Formula  Space group  System  Theory  Remark  Result
rhombohedral ordered Sn0.25Ge0.75  R-3m  +3% [11-20] uniaxial strain  DFT-r2SCAN  -  cell length c 40.83 Å; density 5.316 g/cm3; average nearest-neighbour interatomic distance 2.497 Å; shortest Ge–neighbor distance in the first coordination shell 2.459 Å; maximum first-shell bond length around germanium 2.620 Å; avg. transverse strain εT -0.608 %
KO3Cl phase II  -  -  DFT-r2SCAN  doubtful  cell length c 8.341 Å